Computed values

[LAK on r²SCAN geometries] low-density amorphous InGaZnO₄ (5.24 g/cm³), In atom (bonded to 5 O; 3.33 Å from the defect) at an O vacancy holding one H (charge +1; as H on metal; the missing O was bonded to 1 In, 1 Ga and 1 Zn; nearest metals Zn at 1.8 Å, In at 2.0 Å, Ga at 2.8 Å, Zn at 3.0 Å and Zn at 3.3 Å) (remark: such values missed their lab check, which had only other elements; a learned potential made the glass; the structure isn't a minimum in HSE06): ¹¹⁵In NMR quadrupolar coupling parameter C_Q = -166 MHz